[r2SCAN+SOC] orthorhombic ordered Mo₀.₂₅W₀.₇₅ (Immm, #71), +1% biaxial strain in the (010) plane: density of states within about 0.2 eV of the Fermi level = 0.419 states/eV per atom, mean Fermi velocity = 7.180 10⁵ m/s, energy relative to the unstrained cell = 5.393 meV/atom, mean in-plane stress, positive in tension = 5.242 GPa